Computed values

formula & case & method & remark & result \\
\hline
perovskite-type SrTiO₃ in which sodium replaces 1 of the strontium atoms and niobium replaces 1 of the titanium atoms in 8 formula units & one quasi-random cell, stress-free, space group Cm, pseudocubic axes a ≤ b ≤ c & PBEsol on r2SCAN+rVV10 geometries & not checked against measurements & average BEC of Ti along a 6.89 e; average Born dynamical charge of Ti along b 6.94 e; average c-axis Born charge of titanium 6.94 e; average BEC of Nb along a 7.91 e; average Born dynamical charge of Nb along b 8.03 e; average c-axis Born charge of niobium 8.03 e \\
perovskite-type CaTiO₃ in which neodymium replaces 4 of the calcium atoms and aluminum replaces 4 of the titanium atoms in 8 formula units & one quasi-random cell, stress-free, space group P1, pseudocubic axes a ≤ b ≤ c & PBEsol on r2SCAN+rVV10 geometries & not checked against measurements & average BEC of Ti along a 5.94 e; average Born dynamical charge of Ti along b 5.82 e; average c-axis Born charge of titanium 6.00 e; average BEC of Al along a 3.37 e; average Born dynamical charge of Al along b 3.38 e; average c-axis Born charge of aluminum 3.38 e \\